Simulation summary

Formula & Symmetry & Method & Bulk modulus [GPa] \\
\hline
AlTi$_{2}$YC & #123 & DFT (PBEsol) & 126 \\
LiPtH & P4/mmm & BEEF-vdW & 96 \\
MoV$_{5}$N$_{6}$ & #189 & DFT (PBEsol) & 366 \\
Al$_{2}$S$_{2}$Se & #12 & HSE06+D3(BJ) & 43 \\